Compound & Symmetry & System & Method & Remark & Magnetic moment [μB per atom] \\
\hline
cobalt chloride (CoCl₂) & P3̄m1 & - & optB88-vdW & - & 1.0 \\
Mn₅CoZn₄ & P4/mmm & - & DFT-HSE06 & - & 2.2 \\
Ta₂VO₆ & P4₂/mnm & +1% biaxial strain in the (001) plane & DFT-PBEsol & not the ground state & 0.3 \\
CoRu7 & Fm-3m & on the lattice of CoNi7 & DFT-r2SCAN & - & 0.0 \\